Calculated properties

PET-MAD-S 1.6 (machine-learned potential) gives Zr6AlSiC4 in P-6m2, hexagonal a K_0 of 149 GPa. SevenNet-0 (machine-learned potential) predicts that K2TaNbO6 in P4/mmm has a K_0 of 176 GPa. MACE-MPA-0 (machine-learned potential) gives Sr2MoReO6 in Fm-3m, cubic a K_0 of 160 GPa. SevenNet-0 (machine-learned potential) gives Pb2HfRuO6 in C2/m, monoclinic a K_0 of 167 GPa.